Crystal & System & Method & Remark & Dissociation energy at 0 K [eV] \\
\hline
gas-phase dissociation TaCl3(OiPr)2 → TaCl2(OiPr)2 + Cl & - & ωB97M-V//ωB97X-D3(BJ) & not checked against measurements & 4.15 \\
gas-phase dissociation W(vtms)(CO)4 → W(CO)4 + SiMe3(vinyl) & vtms: vinyltrimethylsilane & B2GP-PLYP-D3(BJ)//ωB97X-D3(BJ) & not checked against measurements & 2.24 \\
gas-phase dissociation Hf(NiPr2)(OMe)3 → Hf(NiPr2)(OMe)2 + OCH3 & - & B2GP-PLYP-D3(BJ)//ωB97X-D3(BJ) & not checked against measurements & 5.23 \\
gas-phase dissociation AlMe2(NC4H8) → AlMe(NC4H8) + CH3 & ligand: pyrrolidino & CCSD(T)//ωB97X-D3(BJ) & not checked against measurements & 3.57 \\
dissociation of gaseous Fe(CO)₃(PF₃) into Fe(CO)₃ and PF₃ & - & B2GP-PLYP-D3(BJ)//ωB97X-D3(BJ) & not checked against measurements; a ground state's spin is unsure; spin-contaminated & 1.85 \\
dissociation of gaseous Co(CF₃)(CO)₃ into Co(CF₃)(CO)₂ and CO & - & r2SCAN-D4//ωB97X-D3(BJ) & not checked against measurements; a ground state's spin is unsure & 1.64 \\
splitting of a free CF₃CHFCF₃ molecule into neutral CF₃CHFCF₂ and F fragments & parent molecule: 1,1,1,2,3,3,3-heptafluoropropane & CCSD(T)//ωB97X-D3(BJ) & not checked against measurements & 5.32 \\
gas-phase dissociation 1,2,4,5-C6H2F4 → C6H2F3 (SMILES Fc1[c]cc(F)c(F)c1) + F & parent molecule: 1,2,4,5-tetrafluorobenzene & CCSD(T)//ωB97X-D3(BJ) & not checked against measurements & 5.30 \\
gas-phase dissociation VCp(OH) → VCp + OH & - & ωB97M-V//ωB97X-D3(BJ) & not checked against measurements & 5.47 \\
the gas-phase dissociation BCl2(iPr-amd) → BCl2 + iPr-amd & iPr-amd: N,N'-diisopropylacetamidinato & ωB97M-V//ωB97X-D3(BJ) & not checked against measurements & 5.50 \\
the gas-phase dissociation GeMe2(NMe2) → GeMe2 + NMe2 & - & CCSD(T)//ωB97X-D3(BJ) & not checked against measurements; a structure keeps a stray imaginary mode & 2.09 \\
gas-phase dissociation Te(NH2)(OtBu) → Te(NH2) + OtBu & - & ωB97M-V//ωB97X-D3(BJ) & not checked against measurements & 2.35 \\
the gas-phase dissociation LaCl3(NMe3) → LaCl2(NMe3) + Cl & - & B2GP-PLYP-D3(BJ)//ωB97X-D3(BJ) & not checked against measurements & 5.70 \\
gas-phase dissociation SnH3(hmds) → SnH2(hmds) + H & hmds: bis(trimethylsilyl)amido & r2SCAN-D4//ωB97X-D3(BJ) & not checked against measurements & 2.97 \\
gas-phase dissociation CoCp(N2) → Co(N2) + Cp & - & CCSD(T)//ωB97X-D3(BJ) & not checked against measurements; some of this molecule's thresholds have a large triples correction; a ground state's spin is unsure & 4.15 \\
gas-phase dissociation SeCl(OSiMe3) → SeCl + OSiMe3 & - & PBE0-D3(BJ)//ωB97X-D3(BJ) & not checked against measurements & 2.76 \\